amorphous InGaZnO4 (a-InGaZnO4), O atom (bonded to 1 In and 2 Ga; 2.73 Å from the defect) at an O vacancy holding one H (charge -1; as H on metal; the missing O was bonded to 1 In, 2 Ga and 1 Zn; nearest metals Zn at 1.8 Å, Ga at 2.2 Å, Ga at 2.4 Å, In at 2.5 Å and Ga at 2.9 Å) by DFT (r2SCAN) (remark: such values missed their lab check; a learned potential made the glass; it may ionize in a larger cell; metals trap two of the electrons, and in HSE06 such forms are almost never as stable as charge +1; includes a lasting rearrangement of the glass) → NQCC C_Q for ¹⁷O 5.06 MHz, asymmetry ηQ of the quadrupole coupling tensor 0.23